| Formula | Space group | Case | Functional | Remark | Result |
|---|---|---|---|---|---|
| tetragonal Al<sub>4</sub>Cu<sub>3</sub>Mn(110) | P4/mmm | 6.2 Å thick layer | PBEsol | - | net spin moment 0.33 μB per atom |
| orthorhombic AlCo<sub>6</sub>Fe<sub>5</sub>(001) | Immm | 17.9 Å thick layer | EAM (force field) | - | surface energy per unit area 1.83 J m-2 |
| monoclinic Al<sub>2</sub>In<sub>5</sub>NP<sub>6</sub> | Cm | cadmium replacing indium (site 1 of 5), 20% Cd substitution | HSE06 | - | calculated width of the largest electronic gap close to E<sub>F</sub> 1.386 eV; calculated energy gap between occupied and unoccupied states 0.000 eV |
| Ti2Bi | I4/mmm | Sn substituting for Bi, 1 in 10 | r2SCAN | - | DOS within ~0.4 eV of E<sub>F</sub> 1.135 states/eV per atom |
| orthorhombic ScY<sub>3</sub>O<sub>6</sub> | Cmc2<sub>1</sub> | aluminum replacing scandium, sublattice concentration 1/4 | DSH | - | calculated width of the largest electronic gap close to E<sub>F</sub> 7.062 eV; calculated energy gap between occupied and unoccupied states 7.062 eV |
| CdO | P63mc | neutral Cd vacancy (site 1 of 2), 32-atom cell, O-rich | HSE06 | doubtful: it includes the strain energy of another functional's geometry | E<sub>form</sub> 3.83 eV |
| Co2Zn2Ga | P4/mbm | (100) surface, 8.8 Å film | PBEsol | - | net spin moment 0.19 μB per atom |
| ZrIn2Al | I4/mmm | (100) surface, 4.1 Å film | HSE06 | doubtful | DOS within ~0.2 eV of E<sub>F</sub> 0.574 states/eV per atom |
| orthorhombic ZnRb<sub>2</sub>Ge | Cmcm | neutral vacant zinc site, 32-atom supercell | r²SCAN+D3(BJ) | doubtful | calculated width of the largest electronic gap close to E<sub>F</sub> 0.322 eV |
| tetragonal Pd<sub>2</sub>TiZr(110) | P4/mmm | 10.8 Å thick layer | r2SCAN | - | calculated bandgap 0.00 eV |
| cubic PtRhGe(110) | F-43m | 4.1 Å thick layer | MS-PBEl | - | DOS within ~0.2 eV of E<sub>F</sub> 1.037 states/eV per atom |
| orthorhombic SnZr<sub>3</sub>N | Cmcm | - | r2SCAN | - | cell parameter a 3.470 Å; b 11.79 Å; cell parameter along the c axis 8.982 Å |
| tetragonal Ni<sub>2</sub>PtRh<sub>5</sub> | I4/mmm | - | PBEsol | - | DOS within ~0.4 eV of E<sub>F</sub> 1.446 states/eV per atom; spin polarization ratio near the Fermi energy -13.04 %; maximum local spin moment 0.832 μ_B |
| MoTa | - | (001)-oriented film, around 11 Å thick, {110} surface in the parent cubic setting, substitutional Ti on the outermost Ta sites | HSE06 | - | workfunction 4.60 eV |
| triclinic Ir<sub>3</sub>Sc<sub>5</sub> | P-1 | titanium replacing scandium (site 2 of 3), sublattice concentration 1/20 | MS-B86bl | - | DOS within ~0.4 eV of E<sub>F</sub> 0.728 states/eV per atom |
| trigonal TiZrAs<sub>2</sub>(11-20) | P-3m1 | 5.5 Å thick layer | HSE06 | - | workfunction 4.07 eV |
| monoclinic BiAg<sub>5</sub>Te<sub>6</sub>(010) | C2/m | 18.6 Å thick layer | r2SCAN | - | average nearest-neighbor distance 2.846 Å; height difference between the highest and lowest nuclei in the film 16.97 Å; minimum atomic pair distance r<sub>min</sub> 2.760 Å |
| CuAlTe2 | Pm | sheet, 3 layers | HSE06+D3 | - | EA 3.40 eV |
| rhombohedral La<sub>4</sub>AsTe<sub>3</sub>(10-10) | R-3m | 6.4 Å thick layer | PBEsol | - | surface energy per unit area 1.03 J m-2 |
| tetragonal RhY<sub>4</sub> | I-42d | cobalt replacing rhodium, sublattice concentration 1/6 | PBEsol | - | cell parameter a 8.435 Å; cell parameter along the c axis 7.957 Å; average of the 4 shortest interatomic distances from the doping site 2.559 Å; ΔV<sub>atom</sub>/V<sub>atom</sub> -0.734 % |
| cubic GaRhMn<sub>2</sub> | F-43m | germanium replacing gallium, sublattice concentration 1/8 | PBEsol | not the ground state; doubtful | cell parameter a 5.847 Å; average of the 8 shortest interatomic distances from the doping site 2.517 Å; ΔV<sub>atom</sub>/V<sub>atom</sub> -5.378 % |
| GaAl4AsSb4 | Imm2 | (100) surface, 8.6 Å film | rev-vdW-DF2 | - | EA 4.23 eV |
| tetragonal Ag<sub>8</sub>Pd | I4/mmm | - | MACE-MPA-0 (machine-learned potential) | - | mean atomic volume 17.6 Å³ per atom |
| orthorhombic Sn<sub>3</sub>InAg<sub>2</sub>Zr<sub>2</sub> | Fmmm | - | LDA | doubtful: it includes the strain energy of another functional's geometry | E<sub>form</sub> -0.31 eV/atom |
| hexagonal Al<sub>3</sub>Pd<sub>2</sub>RhHf<sub>3</sub>(10-10) | P-62m | 12.4 Å thick layer | mBEEF | - | workfunction 3.97 eV |
| hcp cobalt | - | calcium on a lattice site, sublattice concentration 1/36 | PBEsol | - | substitution energy E<sub>sub</sub> 2.84 eV |
| trigonal Cu<sub>2</sub>Rh(0001) | P-3m1 | 18.8 Å thick layer | r2SCAN | - | DOS within ~0.2 eV of E<sub>F</sub> 0.846 states/eV per atom |
| ZrFe2 | I41/amd | under -1.5% of biaxial strain in the (001) plane | PBEsol | - | cell parameter a 4.818 Å; cell parameter along the c axis 7.034 Å |
| tetragonal BiLa<sub>2</sub>SbTe<sub>2</sub> | P-4m2 | neutral native tellurium interstitial, vs. pure elements, 24 atoms/cell | MACE-MPA-0 (machine-learned potential) | - | E<sub>form</sub> 2.75 eV |
| tetragonal MnTaTi | I4mm | - | PET-OMat-S (machine-learned potential) | - | single-crystal elastic constant C44 56.71 GPa; Poisson's ratio from the Hill-averaged bulk and shear moduli 0.325; longitudinal wave speed c<sub>L</sub> in a polycrystal 5.098 km s⁻¹; aggregate shear-wave velocity V<sub>S</sub> 2.595 km s⁻¹; elastic-constant Debye temperature T<sub>D</sub> 350.7 K |
| tetragonal LaMg<sub>2</sub>Si<sub>2</sub> | I4/mmm | neutral vacant magnesium site, 25-atom supercell | HSE06 | - | DOS within ~0.4 eV of E<sub>F</sub> 0.407 states/eV per atom |
| tetragonal ScRbO<sub>2</sub>(110) | I-42d | 6.3 Å thick layer | HSE06 | - | average nearest-neighbor distance 2.156 Å; height difference between the highest and lowest nuclei in the film 4.880 Å; minimum atomic pair distance r<sub>min</sub> 1.831 Å |